## AsI3 in R-3
rev-vdW-DF2 results
electron effective mass m*: 0.46 m₀

## beta-quartz SiO2, +3.6% shear strain between [0001] and [11-20]
DFT (PBEsol) results
electron effective mass m*: 0.52 m₀
expt.: SiO2 (amorphous): electron mass = 0.5 m_e (film, tunnelling effective mass, thermally grown thin oxide, Fowler-Nordheim tunnelling)